{"compound": "amorphous InGaZnO4 of low density (5.24 g/cm³)", "system": "O atom (bonded to 1 In, 1 Ga and 1 Zn; 3.49 Å from the defect) at an O vacancy holding one H (charge +1; as H on metal; the missing O was bonded to 1 In, 1 Ga and 1 Zn; nearest metals Ga at 1.5 Å, Zn at 2.4 Å, In at 3.3 Å, Zn at 3.4 Å and Zn at 3.4 Å)", "method": "LAK on r²SCAN geometries", "remark": "such values missed their lab check; a learned potential made the glass", "C_Q(¹⁷O) [MHz]": 4.68}